formula & system & method & remark & initial-state O 1s core-level shift (CLS) from the mean O binding energy in the defect-free film [eV] & O 1s BE shift (initial state only, same atom, defective minus pristine) [eV] \\
\hline
amorphous InGaZnO4 (cooled at 270 K/ps) & O atom (bonded to 2 Ga and 1 Zn; 2.58 Å from the defect) at an O vacancy (charge 0; the missing O was bonded to 1 In, 1 Ga and 2 Zn; nearest metals Ga at 1.5 Å, In at 1.9 Å, Zn at 2.2 Å, Zn at 2.5 Å and In at 3.5 Å) & DFT-r2SCAN & not checked against measurements; a learned potential made the glass; with the core hole its sign may differ & 0.36 & -0.11 \\